Calculated properties

Within TASK, AgCdHgBSe4 (I-4) is found to have a hole mass (harmonic mean over directions) of 0.229 m_e. Within r²SCAN, Br6 Cs1 Pb1 Tl1 (P312, no. 149) (remark: doubtful) is found to have a hole mass (harmonic mean over directions) of 9.091 m_e. Within LDA, Mg3 S1 Se2 (Cc, no. 9) (remark: doubtful) is found to have a hole mass (harmonic mean over directions) of 0.524 m_e. F1 Hf1 S2 Tl1 (P2$_{1}$/m, no. 11) was studied in r²SCAN+SOC (remark: doubtful), where its hole mass (harmonic mean over directions) equals 0.667 m_e. Within GGA-PBEsol, Sr2SiO4 (Fddd) (remark: doubtful) is found to have a hole mass (harmonic mean over directions) of 2.153 m_e. Ge1 K2 Mg1 Se4 (I-42m, no. 121) was studied in WC (remark: doubtful), where its hole mass (harmonic mean over directions) equals 1.189 m_e. Cd1 Ge1 K2 S1 Se3 (Cm, no. 8) was studied in PBEsol+D3(BJ), where its hole mass (harmonic mean over directions) equals 0.887 m_e. Within LDA, Al1 Ga1 Ge2 Se2 (P2/m, no. 10) is found to have a hole mass (harmonic mean over directions) of 0.150 m_e, a shear modulus (Hill average) of 22.01 GPa, a Young's modulus (Hill average) of 55.37 GPa, a highest zone-centre vibration of the computed cell of 392.7 cm⁻¹, an energy of mixing from GaGeSe and AlGeSe in the R-3m structure of -3.197 meV/atom and a Poisson's ratio (Hill average) of 0.258. Al2InGaTe2Se2 (Pm) was studied in r²SCAN+D3(BJ), where its hole mass (harmonic mean over directions) equals 0.360 m_e and its energy of mixing from In3GaTe2Se2 and Al3GaTe2Se2 in the R3m structure equals -11.12 meV/atom. Cd2 Cs2 Cu2 S1 Se3 (Cm, no. 8) was studied in GGA-PBEsol, where its hole mass (harmonic mean over directions) equals 1.063 m_e and its highest zone-centre vibration of the computed cell equals 377.2 cm⁻¹. HgO (C2/c) was studied in r²SCAN+D3(BJ) (remark: doubtful), where its hole mass (harmonic mean over directions) equals 1.081 m_e. Within GGA-PBEsol, Ca1 Mg2 S3 (Immm, no. 71) is found to have a hole mass (harmonic mean over directions) of 0.532 m_e, a shear modulus (Hill average) of 46.14 GPa, a Young's modulus (Hill average) of 113.7 GPa, a Poisson's ratio (Hill average) of 0.232 and a longitudinal speed of sound in a polycrystal of 7.028 km/s. La1 O6 Sc2 Y1 (Pmn2$_{1}$, no. 31) was studied in r²SCAN+D3(BJ)-ATM (remark: doubtful), where its hole mass (harmonic mean over directions) equals 1.084 m_e. Within r²SCAN, Al1 As1 Ga2 Te3 (Cm, no. 8) (remark: doubtful) is found to have a hole mass (harmonic mean over directions) of 0.341 m_e. Ag3 K1 S1 Se3 Zr1 (R3m, no. 160) was studied in MS-PBEl, where its hole mass (harmonic mean over directions) equals 0.784 m_e and its energy of mixing from KAg3ZrSe4 and KAg3ZrS4 in the P-43m structure equals -3.765 meV/atom. Within HSE06, tetragonal CaTiO$_{3}$ perovskite is found to have a hole mass (harmonic mean over directions) of 1.724 m_e.